Calculated properties

| compound | space group | case | observed | theory | remark | result |
|---|---|---|---|---|---|---|
| BaTa2S6 | C2/m | +1% biaxial strain in the (100) plane | - | DFT-PBEsol | - | directional harmonic mean hole mass ⟨1/mh*⟩⁻¹ 0.485 m_0; E_strain 0.924 meV per atom; average of the two in-plane principal stresses (tension taken as positive) 0.709 GPa |
| C₁₀H₄Br₂N₄S₄ | P2₁/c | under an applied pressure of 4 GPa | - | rVV10 | doubtful | directional harmonic mean hole mass ⟨1/mh*⟩⁻¹ 1.048 m_0 |
| NaIrS₂ | P-3m1 | - | - | WC | - | directional harmonic mean hole mass ⟨1/mh*⟩⁻¹ 0.893 m_0 |
| PbMnMgF₆ | P312 | - | - | rSCAN | - | directional harmonic mean hole mass ⟨1/mh*⟩⁻¹ 5.223 m_0; largest atomic spin magnetic moment 4.600 μB |
| Cs2Sn2STe2 | C2/m | - | - | DFT (r2SCAN) | - | directional harmonic mean hole mass ⟨1/mh*⟩⁻¹ 0.179 m_0 |
| TlAu2PO4 | I-42m | - | - | DFT-PBEsol | - | directional harmonic mean hole mass ⟨1/mh*⟩⁻¹ 1.041 m_0; optical transition energy (median) 4.730 eV |
| Ge₂H₁₂Al₂N₂ | P2₁/c | - | - | rSCAN | - | directional harmonic mean hole mass ⟨1/mh*⟩⁻¹ 1.493 m_0 |
| Bi3SbS3 | P21/m | +2% biaxial strain in the (100) plane, other dimensions held | - | DFT (r2SCAN) | - | directional harmonic mean hole mass ⟨1/mh*⟩⁻¹ 0.384 m_0; E_strain 4.826 meV per atom; average of the two in-plane principal stresses (tension taken as positive) 1.161 GPa |
| C14N2H6SeO | P1 | - | - | mTASK | doubtful | directional harmonic mean hole mass ⟨1/mh*⟩⁻¹ 0.468 m_0 |
| ZrSnSe₂S₂ | P-4 | under biaxial strain of +2.4% in the (110) plane | - | GLLB-SC | doubtful | directional harmonic mean hole mass ⟨1/mh*⟩⁻¹ 2.093 m_0 |
| C₆H₁₀Cl₄N₄Pt | P-1 | under an applied pressure of 0.5 GPa | - | optB88-vdW | doubtful | directional harmonic mean hole mass ⟨1/mh*⟩⁻¹ 5.106 m_0 |
| HgZnSeTe | P-4m2 | - | - | DFT (r2SCAN) | doubtful: the gap is so narrow that the bands may be inverted | directional harmonic mean hole mass ⟨1/mh*⟩⁻¹ 0.077 m_0 |
| NiCo₂HfO₆ | R3 | (0001)-plane biaxial strain: +2.4%, cell clamped out of plane | - | HISS | - | directional harmonic mean hole mass ⟨1/mh*⟩⁻¹ 5.984 m_0; largest atomic spin magnetic moment 1.760 μB |
| ordered Al₀.₅Ga₀.₅Te | Cm | under biaxial strain of -1.5% in the (001) plane | - | DFT (LDA) | - | directional harmonic mean hole mass ⟨1/mh*⟩⁻¹ 0.295 m_0 |
| GaAl₄PSb₄ | R3m | - | - | DFT (r2SCAN) | - | directional harmonic mean hole mass ⟨1/mh*⟩⁻¹ 0.186 m_0 |
| CdGeCl₆ | R-3 | - | - | optB88-vdW | - | directional harmonic mean hole mass ⟨1/mh*⟩⁻¹ 1.687 m_0; G_Hill 16.23 GPa; Hill Young's modulus EH 42.41 GPa; elastic tensor component C11 56.23 GPa; elastic tensor component C12 24.34 GPa |
| CsAlSe₂ | C2/c | - | - | DFT (r2SCAN) | - | directional harmonic mean hole mass ⟨1/mh*⟩⁻¹ 1.512 m_0; G_Hill 7.37 GPa; Hill Young's modulus EH 18.99 GPa; polycrystalline Poisson's ratio ν (Hill average) 0.288; vL (polycrystal) 2.554 km/s |
| C₁₀HgMn₂O₁₀ | P-1 | under an applied pressure of 4.5 GPa | - | r2SCAN+rVV10 | - | directional harmonic mean hole mass ⟨1/mh*⟩⁻¹ 2.715 m_0 |
| 4H-zinc(II) sulfide | P6₃mc | [0001], [1-100] shear strain component = +3.6% | unstrained ZnS (phase not stated): hole mass = 0.59 m_e | DFT-PBEsol | - | directional harmonic mean hole mass ⟨1/mh*⟩⁻¹ 0.423 m_0; E_strain 2.271 meV per atom; τ 1.052 GPa |
| CIN | P4/nmm | on the lattice of CBrN | - | r2SCAN+rVV10 | - | directional harmonic mean hole mass ⟨1/mh*⟩⁻¹ 1.020 m_0 |
| Cd6MgZnS6Se2 | Fmm2 | +3.6% biaxial strain in the (010) plane, other dimensions held | - | AK13 | - | directional harmonic mean hole mass ⟨1/mh*⟩⁻¹ 0.709 m_0 |
| K₆ZnCdH₁₀ | I-42m | under biaxial strain of -2% in the (001) plane | - | DFT-PBEsol | - | directional harmonic mean hole mass ⟨1/mh*⟩⁻¹ 1.824 m_0; E_strain 1.543 meV per atom; average of the two in-plane principal stresses (tension taken as positive) -0.628 GPa |
| Cu₃AuS₂ | R32 | - | - | DFT (r2SCAN) | - | directional harmonic mean hole mass ⟨1/mh*⟩⁻¹ 1.380 m_0; elastic tensor component C11 92.74 GPa; elastic tensor component C12 76.00 GPa; elastic tensor component C13 29.99 GPa; elastic tensor component C33 68.03 GPa |
| C₈H₇BrSe₂ | P-1 | - | - | r2SCAN+D3(BJ)-ATM | - | directional harmonic mean hole mass ⟨1/mh*⟩⁻¹ 1.887 m_0 |